First-principles data

| Formula | Symmetry | System | Functional | Remark | Result |
|---|---|---|---|---|---|
| O4SnZr | P-3m1 | P on the O site (next to 3 Sn), sublattice concentration 1/16 | r²SCAN+rVV10 | - | total spin magnetic moment of the cell 1 Bohr magnetons; maximum spin magnetic moment on a single atom 0.298 Bohr magnetons |
| ordered Zr0.5Ti0.5O2 | I-4m2 | In on the Ti site, sublattice concentration 1/5 | PBEsol | doubtful | total spin magnetic moment of the cell 0.000 Bohr magnetons; maximum spin magnetic moment on a single atom 0.000 Bohr magnetons |
| ordered Ta0.5Nb0.5N | P-6m2 | Bi on the Nb site (site 1 of 2), sublattice concentration 1/12 | PBEsol | doubtful | total spin magnetic moment of the cell 0.185 Bohr magnetons; maximum spin magnetic moment on a single atom 0.033 Bohr magnetons |
| SiSn | P3m1 | neutral Sn vacancy (site 1 of 3), 24-atom cell | revPBE | doubtful: the moment doesn't fit the electron count, so bands are partly filled on this k-mesh | total spin magnetic moment of the cell 0.512 Bohr magnetons; maximum spin magnetic moment on a single atom 0.327 Bohr magnetons |
| Na3BN2 | P21/c | neutral B vacancy, 24-atom cell | LDA | doubtful: the moment doesn't fit the electron count, so bands are partly filled on this k-mesh | total spin magnetic moment of the cell 1.164 Bohr magnetons; maximum spin magnetic moment on a single atom 0.757 Bohr magnetons |
| Ga6P5As | P3m1 | neutral P vacancy (site 3 of 5), 36-atom cell | PBE | doubtful | total spin magnetic moment of the cell 0.497 Bohr magnetons; maximum spin magnetic moment on a single atom 0.044 Bohr magnetons |
| BaFe2S4 | P63 | Zn substituting for Fe, 1 in 8 | PBEsol | doubtful | total spin magnetic moment of the cell 4 Bohr magnetons |
| CSi | R3m | neutral C vacancy defect, biaxial ε_∥ = -1% on (111), 54 atoms/cell | PBEsol | doubtful: the moment doesn't fit the electron count, so bands are partly filled on this k-mesh | total spin magnetic moment of the cell 1.788 Bohr magnetons; maximum spin magnetic moment on a single atom 0.144 Bohr magnetons |
| ordered WS1.5Se0.5 | R3m | neutral W vacancy defect (next to 3 S and 3 Se), cell size N_atoms = 24 | r²SCAN+D3(BJ) | doubtful: the moment doesn't fit the electron count, so bands are partly filled on this k-mesh | total spin magnetic moment of the cell 1.218 Bohr magnetons; maximum spin magnetic moment on a single atom 0.196 Bohr magnetons |
| PtSe4Sn | Imma | Fe on the Pt site, sublattice concentration 1/4 | revTPSS | - | total spin magnetic moment of the cell 1.974 Bohr magnetons; maximum spin magnetic moment on a single atom 1.885 Bohr magnetons |
| CoSiV | F-43m | neutral antisite vanadium on the Co sublattice, cell size N_atoms = 24 | PBE | - | total spin magnetic moment of the cell 3.938 Bohr magnetons; maximum spin magnetic moment on a single atom 1.028 Bohr magnetons |
| C3GeSi2 | P3m1 | Al on the Si site (site 3 of 4), dopant: Al, 25% | PBEsol | doubtful | total spin magnetic moment of the cell 0.186 Bohr magnetons; maximum spin magnetic moment on a single atom 0.118 Bohr magnetons |